hybrid DFT (HSE06) gives cubic NpB12 (Fm-3m) a calculated electronic band gap of 0.0 eV.

DFT (r2SCAN) predicts that a (11-20)-oriented film of TiSe (about 8 Å thick, with Te for the outermost Se) has a workfunction of 4.1 eV.

r²SCAN+D3(BJ) predicts that Te substituting for Se in Ti3Se2 (I4/mmm) (1 in 10) has a unit-cell edge length a of 3.364 Å, a lattice constant c of 16.50 Å, a mean distance between the dopant and its 5 nearest neighbours of 2.771 Å and a relative change in volume per atom of 2.280 %.

hybrid DFT (HSE06) predicts that a substitutional bismuth impurity at the sulfur site (BiS) in a sheet of GdSI (1 in 12) (remark: doubtful) has an electron affinity χ of 5.0 eV.

r²SCAN+rVV10 predicts that orthorhombic Li2FeBr4 (Cmmm) has a largest local spin magnetic moment μ_spin of 3.608 Bohr magnetons.

DFT (LDA) gives the neutral gallium vacancy (VGa) in tetragonal In3GaSb4 (I-42m) (40-atom cell, from the pure elements) (remark: doubtful) a formation energy E_f of 1.9 eV.

r²SCAN+rVV10 predicts that a 2D slab of monoclinic B2NAs (C2) (2 layers) has a calculated electronic band gap of 1.8 eV.

PET-OMat-S (machine-learned potential) gives cubic Fe3CoN4 (P-43m) a G_VRH of 55.85 GPa, an aggregate Young's modulus Y (VRH) of 156.3 GPa, a maximum phonon frequency at Γ (simulation cell) of 616.2 1/cm, an enthalpy of mixing ΔH_mix from the F-43m end members CoN and FeN of -15.92 meV per atom, a Poisson's ratio (Voigt–Reuss–Hill average) of 0.399 and a longitudinal wave velocity of the polycrystalline aggregate of 7.326 km/s.

vdW-DF2 predicts that Pt2CoPdNi4Si4 (I4mm) has a mean atomic volume of 14 Å³/atom.

DFT (r2SCAN) predicts that Ga substituting for Sn (next to 4 S and 2 Te) in Sn3PtS6Te2 (Cm) (1 in 12) has a calculated ε(lowest unoccupied) − ε(highest occupied) of 0.000 eV.

DFT (r2SCAN) predicts that a substitutional sulfur impurity at the phosphorus site (SP) (site 3 of 7) in rhombohedral Ga6AlP7 (R3m) (1 in 21) has a unit-cell edge length a of 3.862 Å, a lattice constant c of 66.03 Å, a mean distance between the dopant and its 4 nearest neighbours of 2.444 Å and a relative change in volume per atom of 0.201 %.

r²SCAN+D3(BJ)-ATM gives rhombohedral BaMoF6(11-20) (R-3m) (7.5 Å film) a VBM depth below vacuum of 5.6 eV.